When a NiSi$_{2}$(110) (Fm$\bar{3}$m)/SrBi$_{2}$Ta$_{2}$O$_{9}$(100) (Cmc2$_{1}$) junction is calculated with r²SCAN+rVV10, the interface dipole is 1.80 eV.
We ran r²SCAN+rVV10 on a TaN(11$\bar{2}$0) (P$\bar{6}$2m)/MgF$_{2}$(100) (P4$_{2}$/mnm) junction and found that its interface dipole is -0.18 eV.
We ran r²SCAN+rVV10 on a TaN(11$\bar{2}$0) (P$\bar{6}$2m)/Ba$_{3}$In$_{2}$O$_{6}$(001) (I4/mmm) junction and found that its interface dipole is 2.44 eV.
When an Y$_{2}$Ge$_{2}$O$_{7}$(100) (P4$_{3}$2$_{1}$2)/ZrSiO$_{4}$(100) (I4$_{1}$/amd) junction is calculated with r²SCAN+rVV10, the interface dipole is -1.37 eV.
When a ZrRu(110) (Pm$\bar{3}$m)/Pb$_{2}$ZrTiO$_{6}$(100) (I4mm) [perovskite (110)] junction is calculated with r²SCAN+rVV10, the interface dipole is 1.32 eV.
When P21/c Co2Al9(101) on P42/nmc ZrO2(101) is calculated with r²SCAN+rVV10, the interface dipole is 0.12 eV.
We ran r²SCAN+rVV10 on a Ni$_{3}$Se$_{2}$(10$\bar{1}$1) (R32)/Zn$_{2}$SnO$_{4}$(001) (Imma) [spinel (100)] junction and found that its interface dipole is 0.44 eV.
We ran r²SCAN+rVV10 on a CuAlSe$_{2}$(101) (I$\bar{4}$2d)/ZnGeP$_{2}$(101) (I$\bar{4}$2d) junction, fit 2 and found that its interface dipole is 0.05 eV.
When a BaAg$_{5}$(0001) (P6/mmm)/B(10$\bar{1}$1) (R$\bar{3}$m) junction is calculated with r²SCAN+rVV10, the interface dipole is -1.11 eV.
When a bilayer with SnSb$_{2}$Te$_{4}$ on top of Bi$_{2}$Te$_{2}$S is calculated with r²SCAN+rVV10 (remark: unreliable, as it has next to no gap), the interface dipole is -0.082 eV.
We ran r²SCAN+rVV10 on a LaCd(111) (Pm$\bar{3}$m)/Si$_{2}$N$_{2}$O(100) (Cmc2$_{1}$) junction and found that its interface dipole is -1.81 eV.
When a ZrB$_{2}$(10$\bar{1}$1) (P6/mmm)/CoSb$_{3}$(110) (Im$\bar{3}$) junction is calculated with r²SCAN+rVV10, the interface dipole is -0.25 eV.
When a bilayer with SnS$_{2}$ on top of BiOI is calculated with r²SCAN+rVV10, the interface dipole is 0.039 eV.
When a bilayer with PbI$_{2}$ on top of ZrNI is calculated with r²SCAN+rVV10, the interface dipole is 0.006 eV.
When PbFI on In2Se3-oct is calculated with r²SCAN+rVV10, the interface dipole is -0.108 eV.
When a bilayer with HfSSe on top of PdSe$_{2}$ is calculated with r²SCAN+rVV10, the interface dipole is 0.028 eV.
When F-43m ZnTe(110) on Pn-3m Cu2O(110) is calculated with r²SCAN+rVV10, the interface dipole is 0.12 eV.
We ran r²SCAN+rVV10 on a TeO$_{2}$(110) (P4$_{1}$2$_{1}$2)/ZrSe$_{2}$(0001) (P$\bar{3}$m1) junction and found that its interface dipole is -0.03 eV.
When R3m BaTiO3(11-20) on Cmcm KCuO2(110) is calculated with r²SCAN+rVV10, the interface dipole is 1.95 eV.
When a Zn$_{2}$SnO$_{4}$(001) (Imma) [spinel (100)]/CaPtO$_{3}$(011) (Cmcm) junction is calculated with r²SCAN+rVV10, the interface dipole is -1.39 eV.
When a LaSn$_{3}$(100) (Pm$\bar{3}$m)/Cu$_{3}$NbS$_{4}$(100) (P$\bar{4}$3m) junction is calculated with r²SCAN+rVV10, the interface dipole is -1.31 eV.
When a Sn(100) (I4$_{1}$/amd)/Si$_{2}$N$_{2}$O(100) (Cmc2$_{1}$) junction is calculated with r²SCAN+rVV10, the interface dipole is -1.04 eV.
We ran r²SCAN+rVV10 on P42/mnm IrO2(110) on P41212 SiO2(001) and found that its interface dipole is -0.47 eV.
When a bilayer with SnS$_{2}$ on top of PbI$_{2}$ is calculated with r²SCAN+rVV10, the interface dipole is 0.061 eV.
When a C(0001) (P6$_{3}$/mmc)/GeO$_{2}$(10$\bar{1}$0) (P3$_{1}$21) junction is calculated with r²SCAN+rVV10, the interface dipole is -0.33 eV.
When a Sr$_{3}$BiN(110) (Pm$\bar{3}$m)/Sb$_{2}$S$_{3}$(101) (Pnma) junction is calculated with r²SCAN+rVV10, the interface dipole is -2.39 eV.
We ran r²SCAN+rVV10 on a ZrRh$_{3}$(111) (Pm$\bar{3}$m)/Si$_{2}$N$_{2}$O(100) (Cmc2$_{1}$) junction and found that its interface dipole is -1.14 eV.
We ran r²SCAN+rVV10 on a CdSnP$_{2}$(101) (I$\bar{4}$2d)/AgAlSe$_{2}$(101) (I$\bar{4}$2d) junction and found that its interface dipole is -0.46 eV.
We ran r²SCAN+rVV10 on a bilayer with PbI$_{2}$ on top of BiTeCl and found that its interface dipole is -0.019 eV.
We ran r²SCAN+rVV10 on a Pd$_{3}$S(001) (Cmcm)/AlSb(110) (F$\bar{4}$3m) junction and found that its interface dipole is 0.72 eV.
We ran r²SCAN+rVV10 on a MoN(10$\bar{1}$0) (P6$_{3}$mc)/AlGaAs$_{2}$(001) (P$\bar{4}$m2) [zincblende (100)] junction and found that its interface dipole is 0.36 eV.
We ran r²SCAN+rVV10 on a CdSnP$_{2}$(101) (I$\bar{4}$2d)/AgGaSe$_{2}$(101) (I$\bar{4}$2d) junction and found that its interface dipole is -0.29 eV.